Computed values

When Pt3CoSc4 (Pmm2) is calculated with MACE-MPA-0 (machine-learned potential) (remark: doubtful: it relaxed to a cell whose proportions differ from the given one's by over 8%; without LO-TO splitting), the top zone-centre optical mode is 224 cm⁻¹. We ran PET-OMat-S (machine-learned potential) on Pt2BaB2 (I4/mmm) (remark: without LO-TO splitting) and found that its top zone-centre optical mode is 751 cm⁻¹. We ran GGA-PBEsol on Ni4Pt3Fe4Mn (Pmmm) (remark: without LO-TO splitting) and found that its top zone-centre optical mode is 269 cm⁻¹. We ran PET-OMat-S (machine-learned potential) on Ag5Y4Sr (P4/mmm) (remark: without LO-TO splitting) and found that its top zone-centre optical mode is 143 cm⁻¹.